Simulation summary

formula & symmetry & method & result \\
\hline
dilithium metasilicate & Cmc2$_{1}$, orthorhombic & HSE06 & computed minimum direct band gap 7.49 eV \\
Mn$_{2}$V$_{3}$O$_{8}$ & P6$_{3}$, hexagonal & HSE06 & computed minimum direct band gap 2.34 eV; density 4.50 g/cm³; energy relative to the most stable decomposition products 43 meV per atom \\
double perovskite LiLa$_{2}$MoO$_{6}$ & - & HSE06 & computed minimum direct band gap 1.64 eV; density 6.29 g/cm³; energy relative to the most stable decomposition products 28 meV per atom \\
Ba(ClO3)2·H2O & C2/c & HSE06 & computed minimum direct band gap 7.13 eV \\
K$_{2}$MnS$_{2}$ & Ibam, orthorhombic & HSE06 & computed minimum direct band gap 3.69 eV \\
LiCaAsO$_{4}$ & Cmcm, orthorhombic & HSE06 & computed minimum direct band gap 5.60 eV; computed energy gap including spin-orbit interaction 5.60 eV \\
CoC$_{4}$H$_{2}$O$_{4}$·3H$_{2}$O & P$\bar{1}$, triclinic & r2SCAN+U+rVV10 & computed minimum direct band gap 2.73 eV \\
Sr3MnTiO7 & I4mm & HSE06 & computed minimum direct band gap 2.03 eV \\